Formula	Space group	Case	Functional	Remark	Result	lab value
YNiO3	Pnma	-	DFT (PBE)	-	mass density 6.032 g/cc; mean nearest-neighbour distance 2.014 Å; unit-cell edge length a 5.568 Å; b-axis lattice constant 7.440 Å; c 5.199 Å; average distance from the Ni site to its 6 nearest neighbors 1.973 Å	-
AgAsSe$_2$	R$\bar{3}$m	under 2 GPa	DFT (PBEsol)	-	density of states within about 0.2 eV of the Fermi energy 0.168 states/eV per atom; average Fermi velocity 5.327 10⁵ m/s	-
Mo2S3Se	P3m1	+3% biaxial strain in the (0001) plane	WC	doubtful: the gap is so narrow that the bands may be inverted	effective mass of electrons 0.58 m_e	-
RuCoSi$_4$	P4/mmm	under 4 GPa	DFT (PBE)	-	density of states within about 0.2 eV of the Fermi energy 0.412 states/eV per atom	-
aluminum tantalate (AlTaO$_4$)	C2/m	-1% uniaxial deformation along [010]	DFT (PBE)	-	longest Ta–X distance (X = first-shell neighbor) 2.299 Å; ⟨ε$_⊥$⟩ 0.267 %	-
Bi8Se3Te	P3m1	-	PET-MAD-S 1.6 (machine-learned potential)	doubtful: it includes the strain energy of another functional's geometry	heat of formation -0.19 eV atom⁻¹	-
cubic SRO	-	under 12 GPa	HSE06 hybrid DFT	not the ground state	net spin moment 0.40 Bohr magnetons per atom	SrRuO3 (orthorhombic perovskite, Pnma) at ambient pressure: saturation moment per atom 0.28 μB
scandium tantalate (ScTaO$_4$)	Cmc2$_1$	under 3 GPa	MACE-MPA-0+D3(BJ) (machine-learned potential)	-	atomic volume 12.5 Å³ per atom	-
Pd$_4$SiGe$_3$	Pm	using the Ni$_4$SiGe$_3$ cell parameters	DFT (PBEsol)	-	density of states within about 0.2 eV of the Fermi energy 0.220 states/eV per atom	-
Bi$_3$AlO$_6$	R3	-	DFT (PBEsol)	doubtful: the cell is unstable against strain in DFT	shear modulus (VRH average) 29.35 GPa; Young's modulus (Voigt–Reuss–Hill average) 80.66 GPa; elastic stiffness constant C$_{11}$ 180.3 GPa; elastic stiffness constant C$_{12}$ 134.4 GPa; elastic stiffness constant C$_{13}$ 75.60 GPa; elastic stiffness constant C$_{33}$ 106.4 GPa	-
WZrS$_3$Se	P3m1	ε$_{biax}$ = +2.4% in the (0001) plane	GFN1-xTB (tight binding)	doubtful: it relaxed to a cell whose proportions differ from the given one's by over 8%	atomic volume 20.1 Å³ per atom	-
NbWTe4	P-6m2	+0.5% uniaxial strain along [1-100]	DFT (PBE)	-	density of states within about 0.2 eV of the Fermi energy 0.540 states/eV per atom	-
Mg$_4$SSe$_2$Te	Cm	-	HSE03	-	calculated band gap 2.68 eV	-
TiNb$_2$N$_3$	P$\bar{3}$m1	-	MACE-MPA-0 (machine-learned potential)	-	B$_0$ 299 GPa	-
Sn$_2$S$_3$Se	P3m1	-	HSE06@PBE	-	calculated E$_g$ (direct) 1.828 eV	-
NaLiS2	P63/mmc	-	DFT (PBEsol)	-	atomic volume 19.1 Å³ per atom	-